DFT results

compound & symmetry & case & theory & distance from the K atom to its nearest neighbour, Se (charge +1) [Å] & displacement of the K atom from the lattice site (charge +1) [Å] & distance from the K atom to its nearest neighbour, Se (charge -1) [Å] & displacement of the K atom from the lattice site (charge -1) [Å] \\
\hline
MgZn3Se4 & P-43m & K on Mg's site, an ordered alloy & DD-RSH-CAM & 2.92 & 1.27 & 2.87 & 0.09 \\